Crystal, Space group, System, expt., Functional, Result
rock-salt AgCl, Fm-3m, -3% biaxial strain in the (110) plane, unstrained AgCl (Fm-3m): band gap = 3.2 eV (indirect), DFT (PBE), calculated bandgap 0.8 eV
TaVSe5, "P2/m, monoclinic", -, -, HSEsol, magnetic moment per atom 0.1 Bohr magnetons per atom
HfZrN2O, "Cm, monoclinic", ε_biax = +1.5% in the (010) plane, -, MACE-MPA-0 (machine-learned potential), V/N 13 A^3/atom
Ba2FeNbO6 (barium iron niobate), "P4/mmm, tetragonal", ferromagnetic (100) planes stacked antiferromagnetically, -, DFT (PBE), magnetic moment per atom 0.0 Bohr magnetons per atom
zinc-blende aluminum arsenide, "F-43m, cubic", ε_biax = +1.5% in the (001) plane, -, PBE+D3(BJ), strain-induced change in total energy 3.349 meV/atom; average in-plane stress (tensile positive) 1.551 GPa
PbHg4SeTe4, "R3m, rhombohedral", -, -, DFT (PBEsol), formation energy -0.1 eV atom⁻¹
Hf3SSe5, "R3, rhombohedral", "biaxially strained by +1% in the (0001) plane, cell otherwise fixed", -, HSE06@PBE, calculated bandgap 1.5 eV
YSc4N5, "C2/m, monoclinic", ε_biax = -1% in the (001) plane, -, DFT (r2SCAN), strain-induced change in total energy 3.807 meV/atom; average in-plane stress (tensile positive) -4.729 GPa